At the PBEsol level, rhombohedral HgAl4As4Se (space group R3m, rhombohedral) shows a calculated minimum direct band gap of 1.008 eV. According to PBEsol, YTlSe2 (space group R-3m) has a calculated minimum direct band gap of 1.742 eV. According to BEEF-vdW, Ca2P2O7 (space group C2/m) has a polycrystalline shear wave velocity of 3.942 km s⁻¹ and a Debye temperature from elastic constants of 548.3 K. At the PET-OMAD-S (machine-learned potential) level, monoclinic Cu2Al2SeS3 (space group C2, monoclinic) (+1% uniaxial strain along [010]) (remark: without LO-TO splitting) shows a highest Γ-point phonon frequency of 425 cm^-1. At the LDA level, trigonal Rh3P3I5F (space group P31m, trigonal) shows a lowest zone-centre optic mode frequency (negative when imaginary) of 39.93 cm^-1. At the r2SCAN level, trigonal InGa2P3 (space group P3m1, trigonal) (+1.6% biaxial strain in the (0001) plane) shows a lattice parameter a of 4.021 angstrom, a lattice parameter c of 9.667 angstrom, a density of 4.258 g/cm³, a mean nearest-neighbour distance of 2.395 angstrom, a minimum distance from Ga to its nearest neighbors of 2.353 angstrom and a maximum first-shell bond length around gallium of 2.434 angstrom. According to PET-OMat-S (machine-learned potential), orthorhombic TaVNi6 (space group Cmmm, orthorhombic) has a cell volume per atom of 11.8 Å³ per atom. According to PET-OMAD-S (machine-learned potential), monoclinic Pb6S5Te (space group C2/m, monoclinic) has a VRH shear modulus G of 21.93 GPa, a VRH Young's modulus of 57.36 GPa, a Poisson's ratio (Voigt–Reuss–Hill average) of 0.308, a polycrystalline longitudinal elastic wave velocity v_l of 3.173 km s⁻¹, a polycrystalline shear wave velocity of 1.672 km s⁻¹ and a Debye temperature from elastic constants of 185.5 K. At the MACE-MPA-0 (machine-learned potential) level, tetragonal BaCuGe3 (space group I4mm, tetragonal) shows a VRH shear modulus G of 23.62 GPa, a VRH Young's modulus of 62.09 GPa, a C11 of 83.60 GPa, a C12 of 46.96 GPa, a C13 of 38.71 GPa and a C33 of 85.45 GPa. At the HSE06 level, InGa2AlSb4 (space group R3m) shows a calculated electronic band gap of 0.41 eV. According to PBEsol+DMFT, half-Heusler ScPdSb (+0.5% biaxial strain in the (001) plane) has a largest long-lived d-shell local moment in the paramagnetic state of 0.019 μ_B and a maximum short-time (τ = 0) d-shell moment of 0.733 μ_B. According to HSE06+BSE, monoclinic methane (space group C2/c, monoclinic) (at 4 GPa) has a binding energy E_b of the lowest-energy direct exciton of 1.247 eV, a lowest dipole-allowed exciton energy of 8.489 eV and a refractive index at λ = 589 nm from the Bethe–Salpeter equation of 1.656. At the r2SCAN level, cubic VPtAl (space group F-43m, cubic) (on the lattice of TaPtAl) shows a mean nearest-neighbour distance of 2.613 angstrom and a mean V-site bond distance (CN = 4) of 2.613 angstrom. According to PBEsol, hexagonal CaZnGa (space group P63/mmc, hexagonal) has a C33 of 53.27 GPa, a C44 of 39.50 GPa, a direction-averaged ω_p of 5.551 eV, a Drude ħω_p (ab-plane component) of 4.385 eV, an unscreened plasma frequency along c of 7.348 eV and an orientation-averaged ρλ product of 13.06 10⁻¹⁶ Ω m². According to r2SCAN, tetragonal TaRh2Zn (space group I4/mmm, tetragonal) has a ρ_ab (phonon-limited, 300 K) of 40.25 μΩ-cm, a c-axis ρ_e-ph at room temperature of 5.952 μΩ-cm, an electron-phonon coupling constant λ of 0.255 and an electronic mean free path at room temperature of 12.30 nm. At the RPA@r²SCAN level, hexagonal Ti4In3 (space group P6/mmm, hexagonal) shows an enthalpy of formation of -0.04 eV/atom. At the PBEsol+DMFT level, cubic Pd7Fe (space group Fm-3m, cubic) shows a largest long-lived d-shell local moment in the paramagnetic state of 3.157 μ_B and a maximum short-time (τ = 0) d-shell moment of 3.244 μ_B. According to r²SCAN+D3(BJ), trigonal W2Mo2S7Se (space group P3m1, trigonal) (+1.5% biaxial strain in the (0001) plane) has a strain energy E_s of 7.291 meV/atom and a mean biaxial stress (tension positive) of 4.171 GPa. According to PBEsol, monoclinic CsLiTeBr4Cl2 (space group C2, monoclinic) has a cell volume per atom of 35.8 Å³ per atom. At the PBEsol level, rhombohedral HgZn4Se2Te3 (space group R3m, rhombohedral) shows a cell volume per atom of 26.9 Å³ per atom. At the PBEsol level, ScSb2InO6 (space group R3) shows an orientationally averaged electronic relative permittivity ε_r,∞ of 4.906, a direction-averaged n(0) of 2.215 and a signed birefringence (n_ε − n_ω) of -0.109. According to rMS-RPBEl, trigonal B4P3Sb (space group P3m1, trigonal) (remark: doubtful: the gap is so narrow that the bands may be crossed or inverted) has a calculated electronic band gap of 0.09 eV. According to r²SCAN+SOC, tetragonal Mo4Ag (space group I4/m, tetragonal) has a density of states within about 0.2 eV of the Fermi energy of 0.894 states/eV per atom. At the HSE06 level, tetragonal RbK2ReO4 (space group I-4, tetragonal) (-0.8% biaxial strain in the (001) plane) shows a lattice parameter a of 6.226 angstrom, a lattice parameter c of 8.187 angstrom, a density of 4.331 g/cm³, a mean nearest-neighbour distance of 2.156 angstrom, a minimum distance from Re to its nearest neighbors of 1.807 angstrom and a maximum first-shell bond length around rhenium of 1.807 angstrom. According to r2SCAN, trigonal MgZn2S3 (space group P3m1, trigonal) (+0.5% biaxial strain in the (0001) plane) has a perpendicular strain ε_⊥ along the (0001) normal of -0.339 %. According to rVV10, trigonal MnPd2O6 (space group P-31m, trigonal) has an enthalpy of formation of -0.92 eV/atom. At the r²SCAN+SOC level, hexagonal AuMg5 (space group P-62m, hexagonal) shows a cell volume per atom of 19.7 Å³ per atom. At the LDA level, rhombohedral Sn2AsTe (space group R-3m, rhombohedral) (remark: without LO-TO splitting) shows a highest Γ-point phonon frequency of 140 cm^-1. According to PBEsol, monoclinic BaTiV2O8 (space group C2/m, monoclinic) has an enthalpy of formation of -2.80 eV/atom. According to MACE-MPA-0 (machine-learned potential), Sn4O5 (space group I4/m) has an enthalpy of formation of -1.19 eV/atom. At the PBEsol level, hexagonal HfZr2O3 (space group P-62c, hexagonal) shows an enthalpy of formation of -2.74 eV/atom. At the MS-B86bl level, hexagonal HfNiGe (space group P63mc, hexagonal) shows a density of states within about 0.2 eV of the Fermi energy of 0.243 states/eV per atom.